(100) melilite-type Ba2CuGe2O7 surface, thickness t = 12.7 Å; PBEsol+U (remark: doubtful: it includes the strain energy of another functional's geometry); surface energy σ: 1.52 J m⁻²